Calculated properties

- β-gallium sesquioxide (C2/m), Al_Ga-Ca_Ga, charge +1, spin 1, on the Ga site with 6 O at a mean 2.00 Å and the Ga site with 6 O at a mean 2.00 Å, about C1 symmetry, nucleus: Ca with 6 O at 2.12 to 2.31 Å, part of the defect, 2.31 Å from the atom with the most spin: HSE06 (remark: the sign means little, as η is near 1) ⁴³Ca quadrupolar coupling constant C_Q 4.46 MHz, asymmetry parameter of the electric-field-gradient (EFG) tensor 0.91